Computed values

Calculations on Au2TiSi (space group Cmcm) with r2SCAN meta-GGA yield a mean atomic volume of 16.1 Å³ per atom.
With r2SCAN+U, we obtain for ilmenite-type MnVO3 (space group P-1) a bulk elastic modulus of 166 GPa.
Calculations on Ni2CrGeO6 (space group P1) with r2SCAN+U yield a mean atomic volume of 9.6 Å³ per atom.
Calculations on intermetallic Re2Ru3Os2Ir5 (space group Amm2) with r2SCAN meta-GGA yield a bulk elastic modulus of 382 GPa.
With r2SCAN+U+rVV10, we obtain for FeScSb2O6 (space group P21/c) a maximum local magnetic moment of 3.89 Bohr magnetons, a net magnetization of 0.00 T and an energy gain of the FM state over the most stable alternative spin configuration of -181 meV per magnetic atom.
Calculations on the hafnium iron cobalt nitride Hf3FeCo2N (space group Fd-3m) with r2SCAN meta-GGA yield a mean atomic volume of 14.1 Å³ per atom.
Calculations on the iron chromium telluride FeCrTe5 (space group Pnnm) with r2SCAN+rVV10 yield a net magnetization of 0.88 μB per atom.
Calculations on the gold tantalum selenide AuTaSe (space group P4/nmm) with r2SCAN+rVV10 yield a net magnetization of 0.00 μB per atom.
With r2SCAN meta-GGA, we obtain for TiWB2 (space group I41md) a formation enthalpy of -0.81 eV/atom.
Calculations on the hafnium iridium gold germanide Hf2IrAuGe2 (space group P21/m) with r2SCAN meta-GGA yield a formation enthalpy of -0.71 eV/atom.
Calculations on a (10-1)-oriented Pt12(BF4)(PO4)(SO4)10 surface (space group P2) with r2SCAN meta-GGA yield a workfunction of 6.37 eV.
With r2SCAN+rVV10, we obtain for the strontium copper scandium selenide SrCuScSe3 (space group Cmcm) a calculated density of 5.36 g/cm3, an energy relative to competing phases of -33 meV atom⁻¹ and a cohesive energy per atom of 4.77 eV/atom.
Calculations on the iron ruthenium silicide FeRuSi2 (space group P21) with r2SCAN meta-GGA yield a net magnetization of 0.00 μB per atom.
With r2SCAN meta-GGA, we obtain for the scandium iridium oxide Sc2IrO5 (space group C2/c) a maximum local magnetic moment of 0.32 Bohr magnetons, a net magnetization of 0.00 T and an energy gain of the FM state over the most stable alternative spin configuration of -22 meV per magnetic atom.
With r2SCAN meta-GGA, we obtain for a (001) slab of cobalt aluminum germanide Co6AlGe (space group P4/mmm) a surface energy γ of 2.26 J/m2.
With HSE06 hybrid DFT, we obtain for Si2O3NH (space group R3m) a computed energy band gap of 6.37 eV.
With r2SCAN meta-GGA, we obtain for LiHoCdP2 (space group P-3m1) a formation enthalpy of -1.05 eV/atom.
With r2SCAN+rVV10, we obtain for LaGaBr6 (space group P2/c) (no spin) a formation enthalpy of -1.53 eV/atom.
Calculations on a (110) slab of tantalum molybdenum carbide Ta2Mo2C3 (space group P4/nmm) with r2SCAN meta-GGA yield a surface energy γ of 1.83 J/m2.
With r2SCAN meta-GGA, we obtain for Rb6Ti7Te14 (space group R3) (remark: the magnetic order is undecided) a maximum local magnetic moment of 0.87 Bohr magnetons, a net magnetization of 0.08 T and an energy gain of the FM state over the most stable alternative spin configuration of 0.0 meV per magnetic atom.
With r2SCAN+rVV10, we obtain for the bismuth zirconium oxide Bi2ZrO5 (space group R-3m) a calculated density of 9.06 g/cm3, an energy relative to competing phases of 100 meV atom⁻¹ and a cohesive energy per atom of 5.33 eV/atom.
Calculations on YVO4 (yttrium orthovanadate) (space group P21/c) with r2SCAN meta-GGA yield a computed energy band gap of 3.68 eV. Experimentally, YVO4 (I41/amd) has a band gap of 3.5 eV (host of activated phosphor).
Calculations on the zinc iron aluminum telluride ZnFeAl2Te6 (space group P2) with r2SCAN+rVV10 yield a maximum local magnetic moment of 3.10 Bohr magnetons and an energy gain of the FM state over the most stable alternative spin configuration of -64 meV per magnetic atom.
Calculations on the magnesium scandium nitride MgScN (space group P3m1) with r2SCAN meta-GGA yield a formation enthalpy of -1.12 eV/atom.